Computed values

| formula | space group | case | method | remark | result |
|---|---|---|---|---|---|
| Cu | Fm-3m | Ti on Cu's site | DFT (PBEsol) | this method missed its lab check | relaxation volume 4.8 Å³; slope of the formation energy with tensile biaxial strain in the (111) plane -65 meV/%; slope of the formation energy with tensile strain under uniaxial stress along [100] -9 meV/% |
| molybdenum | Im-3m | free-standing [111] nanowire (d = 0.86 nm), 10 atoms per repeat | PBEsol on rescaled r²SCAN geometries | this method missed its lab check on elements' work functions | work function 4.14 eV |
| α-gallium nitride | - | V_N–H_i pair, charge 0, Cs symmetry, local vibrational mode: the highest of 3, an asymmetric Ga-H-Ga stretch | PBEsol at r²SCAN's lattice | rough, as the stretch pulls hard on its neighbours | harmonic wavenumber 1735 cm-1 |
| BBB adsorbed on Al-terminated Al3Ta(110) | - | - | RPBE//rev-vdW-DF2 | the same calculation in rev-vdW-DF2 missed its lab check | formation energy (against BH3(g) and H2(g)) -0.38 eV |
| gas-phase reaction HCl + Si(OH)(OSiH3)3 → H2O + SiCl(OSiH3)3 | - | second reactant: a molecular model of a lone silanol; surface modeled: silica | r²SCAN-D4//ωB97X-D3(BJ) | not checked against measurements | reaction enthalpy at 298 K 13.7 kJ/mol |
| gas-phase reaction W(NMe2)6 + H2O → W(NMe2)5(OH) + HNMe2 | - | - | PBE0-D3(BJ) | not checked against measurements | reaction enthalpy at 298 K -20.2 kJ/mol; reaction entropy at 298 K and 1 bar 62 J/(mol K) |
| low-density a-InGaZnO4 (ρ = 4.75 g/cm³) | - | O atom (bonded to 2 Ga and 1 Zn; 3.97 Å from the defect) at interstitial H (charge -1; as H on metal; nearest metals In at 1.9 Å, In at 2.1 Å, In at 2.8 Å, In at 2.8 Å and Zn at 2.9 Å) | HSE06 on r²SCAN geometries | such values missed their lab check; a learned potential made the glass; the structure isn't a minimum in HSE06; usually not the lowest form at this charge | quadrupole coupling C_Q of ¹⁷O 5.53 MHz |
| perovskite SrTiO3 | - | (110) film at -1% biaxial strain, space group Imm2 | DD-PBE0 on r²SCAN+rVV10 geometries | not checked against measurements | computed band gap 3.39 eV |
| Si–O bond hydrolysis of the low-k SiCOH model cluster Si(CH3)3-OSiH3 in liquid water | - | 3 further explicit waters, in pure water, direct path with no adduct | ωB97M-V/SMD//B3LYP-D4 | this method missed its lab check | Gibbs energy barrier at 25 °C (largest rise from the reactants or any minimum reached first) 148.7 kJ/mol; log10 of the Eyring rate per bond in s⁻¹ (25 °C, in pure water) -13.3 |
| [Ti(H2O)6]3+ + F- = [TiF(H2O)5]2+ + H2O (aqueous) | - | - | r²SCAN-D4/SMD//B3LYP-D4 with 12 explicit outer waters | the same calculation in ωB97M-V/SMD missed its lab check; the method's mean absolute error on like measurements is 1.9 log units | log10 of the binding constant at 25 °C 8.5 |
| *SiCl2F2 → *SiClF2 + *Cl on CoSi2(111) (Si-terminated) | - | - | RPBE//rev-vdW-DF2 | not checked against measurements | reaction energy (each species adsorbed separately) -0.36 eV |
| the gas-phase reaction Mo(CO)5(NCMe) → Mo(CO)5 + MeCN | - | NCMe: acetonitrile | PBE0-D3(BJ) | this method missed its lab check | bond dissociation enthalpy at 298 K 127.1 kJ/mol; reaction entropy at 298 K and 1 bar 153 J/(mol K) |